Calculated properties

AgAu2VSe4 (space group P-42m) | SCAN+rVV10 | volume 26 Å³/atom
Cs$_{2}$SiH$_{6}$ (space group P$\bar{3}$m1), neutral Si monovacancy (V$_\text{Si}$), 54-atom host supercell | DFT (PBEsol) | calculated widest gap near the Fermi level 1.704 eV | calculated gap between filled and empty levels 1.704 eV
CsZnAs (space group C2/m), Sn atom occupying an As lattice site (Sn$_\text{As}$), substitution level 1/12 | HSE06 hybrid DFT (remark: doubtful: a missing or small moment may come from starting with too little spin, or none) | calculated widest gap near the Fermi level 1.094 eV | net spin moment of the cell 0.000 μB | largest spin moment on one atom 0.000 μB
Li$_{6}$P$_{2}$Te$_{7}$Se (space group Pm) | DFT (PBEsol) (remark: doubtful: the cell and its end members may not have kept one structure) | energy of mixing from Li3PSe4 and Li3PTe4 in the Pmn21 structure 3.598 meV/atom
BaOsF$_{6}$ (space group R$\bar{3}$m), (11$\bar{2}$0) facet, 11.3 Å thin film | r2SCAN meta-GGA | largest spin moment on one atom 1.190 μB
BaMnIrAs2 (space group I-4m2), (100) surface, 3.9 Å film | optB86b-vdW+SOC (remark: not the ground state) | density of states within about 0.2 eV of the Fermi level 0.741 states/eV per atom | largest spin moment on one atom 3.615 μB | largest orbital moment on one atom, in size 0.060 μB
BiAlO$_{3}$, (001) surface slab, slab thickness of about 10 Å, indexed in the ordered cell, Bi atoms nearest the surface replaced with La | HISS+SOC | electron affinity 2.4 eV
SbGaTe$_{3}$ (space group P2$_{1}$/m), two-dimensional (2D) nanosheet, 2 monolayers | HSE06+D3 | electron affinity 4.4 eV
Co$_{5}$CuAl$_{6}$ (space group Cmmm) | DFT (PBEsol) | density of states within about 0.4 eV of the Fermi level 0.545 states/eV per atom | spin polarisation near the Fermi level 6.19 % | shear modulus (Hill average) 78.60 GPa | Young's modulus (Hill average) 205.6 GPa | largest spin moment on one atom 0.221 μB | Poisson's ratio (Hill average) 0.308
CsLiCdTe2 (space group I-4m2), (100) surface, 4.6 Å film | HSE06 hybrid DFT | calculated smallest direct gap 2.807 eV
HgZn$_{2}$S$_{2}$Se (space group R3m) | r2SCAN meta-GGA | calculated widest gap near the Fermi level 0.497 eV | calculated gap between filled and empty levels 0.497 eV
In3Ga2P5 (space group Cm), Al substituting for In (site 1 of 3), 1 in 9 | HSE06 hybrid DFT (remark: doubtful: it includes the strain energy of another functional's geometry) | substitution energy -0.8 eV